Task: estimate the DFT (LDA) result for BrF3 in Cmc2_1 (remark: doubtful: it relaxed to a cell whose proportions differ from the given one's by over 8%).
Answer: mean electron effective mass 1.51 electron masses

Q: What does r2SCAN+D3(BJ) give for AlB2N2P in P-6m2 (remark: doubtful: the gap is so narrow that the bands may be inverted)?
A: The mean electron effective mass is 0.09 electron masses.

Task: estimate the DFT (r2SCAN) result for In4GaAl3N8 in P3m1.
Answer: mean electron effective mass 0.16 electron masses

Q: What does PBE+D4 give for MgCd2ZnO4 in Pm (+0.8% biaxial strain in the (100) plane)?
A: The mean electron effective mass is 0.14 electron masses.

Q: What does rev-vdW-DF2 give for K2CuAsCl6 in Fm-3m?
A: The mean electron effective mass is 0.35 electron masses.

Task: estimate the DFT-PBEsol result for ordered Cs0.5Rb1.5Se3 in Cm.
Answer: mean electron effective mass 0.51 electron masses

Q: What does DFT-PBEsol give for YTaO4 in I-4m2 (remark: doubtful)?
A: The mean electron effective mass is 0.48 electron masses.

Q: What does rSCAN give for Pt3CdO6 in Cmmm?
A: The mean electron effective mass is 2.60 electron masses.